DFT results

r²SCAN with semicore states run on glassy InGaZnO₄, Zn atom (bonded to 4 O at 1.93 to 2.09 Å), pristine structure from quench run 7 (remark: such values missed their lab check; a learned potential made the glass) finished: QCC C_Q for Zn-67 = 17.8 MHz